Compound & Space group & Theory & Calculated bandgap [eV] & measured \\
\hline
monoclinic Ga$_2$Te$_3$ (gallium(III) telluride) & No. 9 & HSE06@PBE & 1.3 & Ga2Te3 (F-43m): band gap 1.3 eV \\